{"compound": "CoNi2", "system": "slab cut parallel to the (0001) plane, about 12 Å thick ({111} on the underlying cubic axes)", "method": "MVS", "total magnetic moment per atom [μB per atom]": 1.1}
{"compound": "TiRu3Al2", "space_group": "P4/mmm", "system": "(101) surface, 11.4 Å film", "method": "PBEsol", "workfunction [eV]": 4.3}
{"compound": "YScInN3", "space_group": "P2/m, no. 10", "system": "neutral indium on the yttrium site, 24-atom cell, from the pure elements", "method": "PBEsol", "energy of formation [eV]": 4.0}
{"compound": "WIrRh", "space_group": "P21/m, no. 11", "method": "PBEsol", "softest optical mode frequency at q = 0 (negative if unstable) [1/cm]": 135.0}
{"compound": "Ba2BiNbO6", "space_group": "C2/m, no. 12", "system": "antimony dopant on a bismuth site, 1 in 4", "method": "PET-OMAD-S+D3(BJ) (machine-learned potential)", "substitutional energy [eV]": 0.1}
{"compound": "ordered Zr2CTe0.5Se0.5", "space_group": "P-6m2, no. 187", "system": "(11-20) face, 6.9 Å film", "method": "LDA", "remark": "doubtful: it includes the strain energy of another functional's geometry", "surface energy σ [J m-2]": 2.1}
{"compound": "ordered Ta0.25Nb1.75N", "space_group": "P3m1, no. 156", "system": "carbon dopant on a nitrogen site (site 2 of 4), 1 in 16", "method": "PBEsol", "density of states within about 0.4 eV of the Fermi energy [states/eV per atom]": 0.402}
{"compound": "K3TeH", "space_group": "Pm-3m, no. 221", "system": "bismuth dopant on a tellurium site, 1 in 8", "method": "PBEsol", "remark": "doubtful: differences from other cells or methods may come from unequal k-meshes, smearings or other settings", "highest spin moment of any atom [μ_B]": 0.589}